First-principles data

clean tungsten (110) surface, full inhibitor layer of butyltrihydroxysilane (bound by Si(nBu)(OH)3 → SiC4H11O3* + ½ H2), supercell area 1.48 nm², surface density 5.4 molecules per nm²
functional: r2SCAN+rVV10
remark: this method missed its lab check on layers' densities and losses; its electronic state is in doubt
mean reaction energy, ΔE_rxn, per molecule: -2.71 eV
reaction energy of putting back the most weakly held molecule: -2.84 eV

amorphous SiO2 with 4.1 OH per nm², full inhibitor layer of phenol (bound by phenol + OH* → C6H5O* + H2O), 1.45 nm² cell, 4.1 molecules per nm²
functional: r2SCAN+rVV10
remark: this method missed its lab check on layers' densities and losses; one patch of a glass that a learned potential made; the slab has a lower form; this layer may not form
mean reaction energy, ΔE_rxn, per molecule: -0.08 eV
reaction energy of putting back the most weakly held molecule: 0.23 eV

bare Cu(111), full inhibitor layer of hexanethiol (bound by HexSH → C6H13S* + ½ H2), 1.48 nm² cell, 6.1 molecules per nm²
functional: rev-vdW-DF2//r2SCAN+rVV10
remark: r2SCAN+rVV10 missed its lab check on layers' densities and losses
mean reaction energy, ΔE_rxn, per molecule: -1.44 eV
reaction energy of putting back the most weakly held molecule: -1.81 eV

(0001) surface of wurtzite CoO bearing 5.7 bridging OH groups per square nanometre, representing cobalt native oxide, full inhibitor layer of butanethiol (bound by BuSH + OH* → C4H9S* + H2O), supercell area 1.40 nm², surface density 5.7 molecules per nm²
functional: optB88-vdW//r2SCAN+rVV10
remark: r2SCAN+rVV10 missed its lab check on layers' densities and losses; this method nearly closes the oxide's gap
mean reaction energy, ΔE_rxn, per molecule: -1.08 eV
reaction energy of putting back the most weakly held molecule: -1.21 eV

amorphous Ta2O5 with 4.7 OH/nm², full inhibitor layer of ethanol (bound by EtOH + OH* → C2H5O* + H2O), supercell area 1.27 nm², surface density 4.7 molecules per nm²
functional: HSE06-D3(BJ)//r2SCAN+rVV10
remark: r2SCAN+rVV10 missed its lab check on layers' densities and losses; one patch of a glass that a learned potential made; the slab has a lower form
mean reaction energy, ΔE_rxn, per molecule: -0.27 eV
reaction energy of putting back the most weakly held molecule: 0.12 eV

amorphous Al2O3 with 7.2 OH/nm², full inhibitor layer of dichlorodimethylsilane (bound by SiMe2Cl2 + H* → SiC2H6Cl* + HCl), supercell area 1.11 nm², surface density 3.6 molecules per nm²
functional: optB88-vdW//r2SCAN+rVV10
remark: r2SCAN+rVV10 missed its lab check on layers' densities and losses; one patch of a glass that a learned potential made; the slab has a lower form
mean reaction energy, ΔE_rxn, per molecule: -0.56 eV
reaction energy of putting back the most weakly held molecule: -0.11 eV

amorphous MoO3 with 4.1 OH/nm² (model of the native oxide on Mo), full inhibitor layer of butylphosphonic acid (bound by BuPO3H2 + OH* → PC4H10O3* + H2O), supercell area 1.46 nm², surface density 3.4 molecules per nm²
functional: optB88-vdW//r2SCAN+rVV10
remark: r2SCAN+rVV10 missed its lab check on layers' densities and losses; one patch of a glass that a learned potential made; sensitive to the site; some protons have moved
mean reaction energy, ΔE_rxn, per molecule: -0.93 eV
reaction energy of putting back the most weakly held molecule: -0.99 eV

clean molybdenum (110) surface, full inhibitor layer of trimethoxy(phenyl)silane (bound by SiPh(OMe)3 → SiC9H13O3* + ½ H2), supercell area 1.54 nm², surface density 1.3 molecules per nm²
functional: RPBE//r2SCAN+rVV10
remark: r2SCAN+rVV10 missed its lab check on layers' densities and losses
mean reaction energy, ΔE_rxn, per molecule: -0.58 eV
reaction energy of putting back the most weakly held molecule: -0.21 eV

clean (100)-oriented TiN surface, full inhibitor layer of benzotriazole (bound by benzotriazole → C6H4N3* + ½ H2), supercell area 1.78 nm², surface density 5.0 molecules per nm²
functional: r2SCAN+rVV10
remark: this method missed its lab check on layers' densities and losses; its electronic state is in doubt
mean reaction energy, ΔE_rxn, per molecule: -2.02 eV
reaction energy of putting back the most weakly held molecule: -1.25 eV

clean platinum (111) surface, full inhibitor layer of ethanol (bound by EtOH → C2H5O* + ½ H2), supercell area 1.67 nm², surface density 4.2 molecules per nm²
functional: r2SCAN+rVV10
remark: this method missed its lab check on layers' densities and losses
mean reaction energy, ΔE_rxn, per molecule: -0.63 eV
reaction energy of putting back the most weakly held molecule: -0.33 eV

bare C54-TiSi2(001) slab, full inhibitor layer of pyridine (bound by pyridine → C5H4N* + H*), supercell area 1.57 nm², surface density 3.8 molecules per nm²
functional: RPBE//r2SCAN+rVV10
remark: r2SCAN+rVV10 missed its lab check on layers' densities and losses; the slab has a lower form
mean reaction energy, ΔE_rxn, per molecule: 0.02 eV
reaction energy of putting back the most weakly held molecule: 0.79 eV

hydroxylated monoclinic ZrO2(-111), with 4.5 bridging OH per nm², full inhibitor layer of acetic acid (bound by AcOH + OH* → C2H3O2* + H2O), 1.33 nm² cell, 4.5 molecules per nm²
functional: optB88-vdW//r2SCAN+rVV10
remark: r2SCAN+rVV10 missed its lab check on layers' densities and losses
mean reaction energy, ΔE_rxn, per molecule: -0.82 eV
reaction energy of putting back the most weakly held molecule: -0.29 eV

amorphous HfO2 with 6.7 OH/nm², full inhibitor layer of ethanethiol (bound by EtSH + OH* → C2H5S* + H2O), supercell area 1.19 nm², surface density 3.3 molecules per nm²
functional: ωB97M-V//r2SCAN+rVV10
remark: r2SCAN+rVV10 missed its lab check on layers' densities and losses; one patch of a glass that a learned potential made
mean reaction energy, ΔE_rxn, per molecule: 0.02 eV
reaction energy of putting back the most weakly held molecule: 0.21 eV

amorphous WO3 surface bearing 4.1 OH groups per square nanometer, a model of the native oxide on W metal, full inhibitor layer of (dimethylamino)trimethylsilane (bound by SiMe3(NMe2) + H* → SiC3H9* + C2H7N), supercell area 1.46 nm², surface density 2.7 molecules per nm²
functional: ωB97M-V//r2SCAN+rVV10
remark: r2SCAN+rVV10 missed its lab check on layers' densities and losses; one patch of a glass that a learned potential made; sensitive to the site
mean reaction energy, ΔE_rxn, per molecule: -0.99 eV
reaction energy of putting back the most weakly held molecule: -0.41 eV

bare Co(0001), full inhibitor layer of acetylacetone (enol) (bound by Hacac → C5H7O2* + ½ H2), 1.47 nm² cell, 2.7 molecules per nm²
functional: rev-vdW-DF2//r2SCAN+rVV10
remark: r2SCAN+rVV10 missed its lab check on layers' densities and losses
mean reaction energy, ΔE_rxn, per molecule: -0.97 eV
reaction energy of putting back the most weakly held molecule: -0.69 eV

bare Ru(0001), full inhibitor layer of (diethylamino)trimethylsilane (bound by SiMe3(NEt2) → SiC7H18N* + ½ H2), 1.57 nm² cell, 1.9 molecules per nm²
functional: optB88-vdW//r2SCAN+rVV10
remark: r2SCAN+rVV10 missed its lab check on layers' densities and losses
mean reaction energy, ΔE_rxn, per molecule: -1.01 eV
reaction energy of putting back the most weakly held molecule: -1.03 eV

amorphous Si3N4 surface with 4.3 F atoms and 4.3 NH groups per nm², full inhibitor layer of butanethiol (bound by BuSH → C4H9S* + H*, opening a bond of the surface), supercell area 1.16 nm², surface density 1.7 molecules per nm²
functional: rev-vdW-DF2//r2SCAN+rVV10
remark: r2SCAN+rVV10 missed its lab check on layers' densities and losses; one patch of a glass that a learned potential made; sensitive to the site; the slab has a lower form; this layer may not form
mean reaction energy, ΔE_rxn, per molecule: -1.23 eV
reaction energy of putting back the most weakly held molecule: -1.05 eV

Cu2O(100) with 5.6 bridging OH per nm² (a model of copper's native oxide), full inhibitor layer of trimethoxy(propyl)silane (bound by Si(nPr)(OMe)3 + H* → SiC5H13O2* + CH4O), 1.43 nm² cell, 2.1 molecules per nm²
functional: rev-vdW-DF2//r2SCAN+rVV10
remark: r2SCAN+rVV10 missed its lab check on layers' densities and losses; this layer may not form
mean reaction energy, ΔE_rxn, per molecule: -0.66 eV
reaction energy of putting back the most weakly held molecule: -0.46 eV

OH-terminated hexagonal La2O3(0001) at a coverage of 10.0 OH nm⁻², full inhibitor layer of butanethiol (bound by BuSH + OH* → C4H9S* + H2O), supercell area 1.20 nm², surface density 5.8 molecules per nm²
functional: rev-vdW-DF2//r2SCAN+rVV10
remark: r2SCAN+rVV10 missed its lab check on layers' densities and losses; the slab has a lower form
mean reaction energy, ΔE_rxn, per molecule: -0.07 eV
reaction energy of putting back the most weakly held molecule: 0.04 eV

amorphous InGaZnO4 with 6.9 OH/nm², full inhibitor layer of aniline (bound by aniline + OH* → C6H6N* + H2O), supercell area 1.16 nm², surface density 4.3 molecules per nm²
functional: r2SCAN+rVV10
remark: this method missed its lab check on layers' densities and losses; one patch of a glass that a learned potential made; sensitive to the site; the slab has a lower form
mean reaction energy, ΔE_rxn, per molecule: -0.04 eV
reaction energy of putting back the most weakly held molecule: 0.19 eV

dimerized Si(100)-(2×1) surface saturated with one H atom per dimer atom, full inhibitor layer of ethanol (bound by EtOH → C2H5O* + H*, opening a bond of the surface), supercell area 1.18 nm², surface density 3.4 molecules per nm²
functional: HSE06-D3(BJ)//r2SCAN+rVV10
remark: r2SCAN+rVV10 missed its lab check on layers' densities and losses; this layer may not form
mean reaction energy, ΔE_rxn, per molecule: -0.73 eV
reaction energy of putting back the most weakly held molecule: -0.55 eV